Calculated properties

r2SCAN run on Na2PdF (space group R-3m, rhombohedral) finished: net magnetization = 0.00 μB per atom
PBE0 run on TlGeBr2Cl (space group Cm, monoclinic) finished: net magnetization = 0.00 μB per atom